Calculated properties

bare Ir(111), Ir atom (bonded to 5 C, and to 3 Ir of the surface) of intact adsorbed (1,3-cyclohexadiene)(methylcyclopentadienyl)iridium, coverage 0.98 per nm² by RPBE ΔSCF on r²SCAN+rVV10 geometries (remark: its lab check passed, but had no case like this; partly dissociated, with a bond stretched by over 18%; less sure for a transition metal in a compound) -> binding energy of the Ir 4f7/2 photoemission line (zero at the Fermi level, calibrated using one measured line) 60.83 eV, ΔBE(Ir 4f7/2) vs. the substrate peak 0.03 eV